Calculated properties

## MnCo (space group Pm-3m), +3.6% biaxial strain in the (110) plane, other dimensions held
HSE06 results
remark: doubtful
lowest optical-branch frequency at the BZ center (negative for an imaginary mode): 205.5 cm⁻¹

## RbCsIn2Se4 (space group P-6m2), on the lattice of RbCsSc2Se4
r2SCAN results
lowest optical-branch frequency at the BZ center (negative for an imaginary mode): 34.37 cm⁻¹
ε$_∞$ (isotropic average): 6.024
static refractive index n(0) averaged over directions: 2.454

## monoclinic IBr (space group P2$_1$/c), at p = 2 GPa
r²SCAN+D3(BJ) results
remark: doubtful: it relaxed to a cell whose proportions differ from the given one's by over 8%
lowest optical-branch frequency at the BZ center (negative for an imaginary mode): 22.19 cm⁻¹

## Cd2HgZnSe3S (space group Pmm2), +2.4% biaxial strain in the (001) plane
Stillinger-Weber (force field) results
lowest optical-branch frequency at the BZ center (negative for an imaginary mode): 63.37 cm⁻¹

## hexagonal NbAu$_2$ (space group P6/mmm), at p = 12 GPa
PET-OMAD-S (machine-learned potential) results
lowest optical-branch frequency at the BZ center (negative for an imaginary mode): 47.53 cm⁻¹

## trigonal K$_3$LuBi$_2$O$_8$ (space group P$\bar{3}$m1)
r2SCAN results
lowest optical-branch frequency at the BZ center (negative for an imaginary mode): -77.88 cm⁻¹
ε$_∞$ (isotropic average): 3.780
static refractive index n(0) averaged over directions: 1.944

## Au3AgZn4 (space group R-3m), at 5 GPa
r2SCAN results
lowest optical-branch frequency at the BZ center (negative for an imaginary mode): 48.57 cm⁻¹

## AlSb, +2% axial strain in the [110] direction
HSE06 results
lowest optical-branch frequency at the BZ center (negative for an imaginary mode): 314.1 cm⁻¹

## orthorhombic Sc$_4$Zn$_3$CdSn$_4$ (space group Imm2)
PBEsol results
lowest optical-branch frequency at the BZ center (negative for an imaginary mode): -33.46 cm⁻¹

## NbWMoC3 (space group Amm2)
PET-MAD-S 1.6 (machine-learned potential) results
lowest optical-branch frequency at the BZ center (negative for an imaginary mode): 134.8 cm⁻¹

## tetragonal Zr$_3$Ti$_2$Zn (space group P4/mmm)
HISS results
lowest optical-branch frequency at the BZ center (negative for an imaginary mode): 100.2 cm⁻¹

## Cd2GaBiO6 (space group R3)
HSE06 results
lowest optical-branch frequency at the BZ center (negative for an imaginary mode): 93.03 cm⁻¹

## trigonal Mg$_2$SeTe (space group P3m1)
r2SCAN results
lowest optical-branch frequency at the BZ center (negative for an imaginary mode): 50.97 cm⁻¹
ε$_∞$ (isotropic average): 4.659
static refractive index n(0) averaged over directions: 2.158
Δn (n$_e$ − n$_o$): 0.024

## orthorhombic Al$_3$GaC$_2$O$_2$ (space group Fmm2), +1.6% axial strain in the [010] direction
r2SCAN results
lowest optical-branch frequency at the BZ center (negative for an imaginary mode): 157.4 cm⁻¹
ε$_∞$ (isotropic average): 5.266
static refractive index n(0) averaged over directions: 2.295

## LaBiO2Se (space group P21/m), +1.5% uniaxial strain along [001]
PBEsol results
lowest optical-branch frequency at the BZ center (negative for an imaginary mode): 64.39 cm⁻¹
ε$_∞$ (isotropic average): 7.432
static refractive index n(0) averaged over directions: 2.726

## trigonal BaIrSnO$_6$ (space group P312), lattice parameters set to BaIrGeO$_6$ values
r2SCAN results
lowest optical-branch frequency at the BZ center (negative for an imaginary mode): 92.12 cm⁻¹

## rhombohedral Ga$_2$Sc$_2$AlN$_5$ (space group R3m), at p = 12 GPa
r2SCAN results
lowest optical-branch frequency at the BZ center (negative for an imaginary mode): 116.7 cm⁻¹
ε$_∞$ (isotropic average): 7.732
static refractive index n(0) averaged over directions: 2.781

## MoP2 (space group C2/m), -1.5% biaxial strain in the (001) plane
PET-OMat-S (machine-learned potential) results
lowest optical-branch frequency at the BZ center (negative for an imaginary mode): 173.7 cm⁻¹

## tetragonal B$_2$NAs (space group P$\bar{4}$m2), +1.6% axial strain in the [001] direction
r2SCAN results
lowest optical-branch frequency at the BZ center (negative for an imaginary mode): 328.1 cm⁻¹

## trigonal HfSn$_2$O$_6$ (space group P$\bar{3}$1m)
LDA results
lowest optical-branch frequency at the BZ center (negative for an imaginary mode): 84.37 cm⁻¹

## IrPtSn4 (space group P4/mmm), +0.8% biaxial strain in the (001) plane
SG4 results
lowest optical-branch frequency at the BZ center (negative for an imaginary mode): 86.77 cm⁻¹

## rhombohedral Bi, biaxially strained by +0.8% in the (11$\bar{2}$0) plane
LDA results
lowest optical-branch frequency at the BZ center (negative for an imaginary mode): 65.70 cm⁻¹

## orthorhombic Sc$_3$Sb$_2$S (space group Immm), lattice parameters set to Sc$_3$As$_2$S values
PBEsol results
lowest optical-branch frequency at the BZ center (negative for an imaginary mode): 45.39 cm⁻¹

## orthorhombic Cd$_2$STe (space group Pmn2$_1$), at p = 2 GPa
PET-OMAD-S (machine-learned potential) results
lowest optical-branch frequency at the BZ center (negative for an imaginary mode): 25.67 cm⁻¹

## WVS₂Te₂ (space group P3m1)
rVV10 results
lowest optical-branch frequency at the BZ center (negative for an imaginary mode): 20.32 cm⁻¹

## orthorhombic CN$_6$O (space group Pnma), at p = 4 GPa
MACE-MPA-0+D3(BJ) (machine-learned potential) results
lowest optical-branch frequency at the BZ center (negative for an imaginary mode): 40.90 cm⁻¹

## rhombohedral Mn$_3$Fe$_5$ (space group R32)
MEAM (force field) results
lowest optical-branch frequency at the BZ center (negative for an imaginary mode): 118.3 cm⁻¹

## tetragonal Rh$_2$ZnAl (space group P4/mmm)
PBEsol results
lowest optical-branch frequency at the BZ center (negative for an imaginary mode): 140.9 cm⁻¹
ρ$_{ab}$ (phonon-limited, 300 K): 3.295 μΩ cm
e-ph resistivity at 300 K (I ∥ c): 3.846 μΩ cm
total EPC strength λ: 0.102
electronic MFP λ$_e$ (T = 300 K): 35.27 nm

## cubic LaScF$_6$ (space group Fm$\bar{3}$m)
SevenNet-l3i5 (machine-learned potential) results
lowest optical-branch frequency at the BZ center (negative for an imaginary mode): -52.73 cm⁻¹

## tetragonal RbKCdS$_2$ (space group I$\bar{4}$m2)
PBEsol results
lowest optical-branch frequency at the BZ center (negative for an imaginary mode): -26.13 cm⁻¹

## tetragonal Mg$_3$GaN$_3$ (space group P4/mmm)
r2SCAN results
remark: doubtful
lowest optical-branch frequency at the BZ center (negative for an imaginary mode): 134.3 cm⁻¹

## rhombohedral SrAl$_2$P$_2$ (space group R$\bar{3}$m), lattice parameters set to SrIn$_2$P$_2$ values
PET-OMat-S (machine-learned potential) results
lowest optical-branch frequency at the BZ center (negative for an imaginary mode): 89.78 cm⁻¹